First-principles data

Crystal & Symmetry & System & observed & Method & Remark & Result \\
\hline
free-standing (100) slab of tetragonal (P42/nmc) HfO$_{2}$ with 8 cation layers & - & indexed on a 3.6 × 3.6 × 5.2 Å cell, with 1 × (O replaced by 2 Cl) on each face per 37 Å² cell & - & LDA on r²SCAN+rVV10 geometries & not checked against measurements; it may have no barrier to the lower form; only metastable & surface energy (mean of both faces, relative to the crystal and free HCl and H2O at 0 K) 0.65 J/m2; total energy referenced to the monoclinic (P21/c) bulk crystal and isolated HCl and H$_{2}$O at T = 0 K 301.4 meV per cation; vacuum-level difference ΔE$_{vac}$ between the two sides (absolute value) 0.00 eV \\
cubic Mo & No. 229 & (301) slab, unreconstructed, vicinal to (100) & Mo (Im-3m): mean surface energy 1.96 J/m² (solid at melting point) & r²SCAN+rVV10 on rescaled PBEsol geometries & not checked against measurements & surface energy 3.72 J/m2 \\
a free-standing (011) film of 12 cation layers cut from polar orthorhombic (Pca21) Hf0.5Zr0.5O2 & - & polar axis c, Hf and Zr in alternate planes, with 3 H2O taken up on each face and 1 × (H⁺ taken off on the positive face and H⁺ added on the negative face) per 37 Å² cell & - & PBEsol on r²SCAN+rVV10 geometries & not checked against measurements & surface energy (mean of both faces, relative to the crystal and free H2O at 0 K) -0.24 J/m2; E$_{rel}$ w.r.t. monoclinic P21/c bulk and H$_{2}$O(g) at 0 K 9.1 meV per cation; energy of the parent bulk crystal relative to the bulk monoclinic (P21/c) phase 55.2 meV per cation \\
free-standing (100) slab of monoclinic (P21/c) ZrO$_{2}$ with 4 cation layers & - & bare & - & r²SCAN+rVV10 & not checked against measurements & surface energy (mean of both faces) 1.94 J/m2; energy above the bulk monoclinic (P21/c) polymorph 838.8 meV per cation; vacuum-level difference ΔE$_{vac}$ between the two sides (absolute value) 0.02 eV \\
unsupported (101) slab of rutile TiO$_{2}$ (space group P42/mnm) containing 3 cation layers & - & bare & - & LDA on r²SCAN+rVV10 geometries & not checked against measurements & surface energy (mean of both faces) 1.50 J/m2; vacuum-level difference ΔE$_{vac}$ between the two sides (absolute value) 0.00 eV \\
NiAl & Pm-3m & (401) surface, unreconstructed, vicinal to Al-ended (100), second lowest-energy edge termination in PBEsol at midway chemical potentials, whose least coordinated atom is Al with 6 neighbours, with 0.5 more Al atoms per period than the crystal and its terraces would have & - & GGA-PBEsol & not checked against measurements; may include a rearrangement that the flat terrace's cell can't make & surface energy (chemical potentials midway between the pure elements' limits) 2.37 J/m2 \\
free-standing α-Al$_{2}$O$_{3}$(0001) slab (corundum, R-3c) with 8 cation layers & - & indexed on a 4.8 × 4.8 × 13.0 Å cell, with 2 H2O taken up on each face per 20 Å² cell & - & r²SCAN on r²SCAN+rVV10 geometries & the same calculation in r2SCAN+rVV10 missed its lab check & surface energy (mean of both faces, relative to the crystal and free H2O at 0 K) -0.27 J/m2; adsorption energy per H$_{2}$O relative to the bare film (negative if favorable) -1.335 eV \\
free-standing (100) film of 6 cation layers cut from body-centred tetragonal (P42/mnm) GaN & - & indexed on a 5.5 × 5.5 × 3.2 Å cell, bare & - & r²SCAN+rVV10 & not checked against measurements & surface energy (mean of both faces) 1.49 J/m2; energy referenced to the bulk hexagonal wurtzite (P63mc) crystal 396.1 meV per cation; energy of the crystal that it was cut from relative to the bulk wurtzite (P63mc) phase 125.9 meV per cation; vacuum-level difference ΔE$_{vac}$ between the two sides (absolute value) 0.00 eV \\